Simulation summary

Calculations on the (100) surface of Hg5Se2Te3 (C2) (15.4 Å film) with PBE yield an electron affinity of 5.0 eV.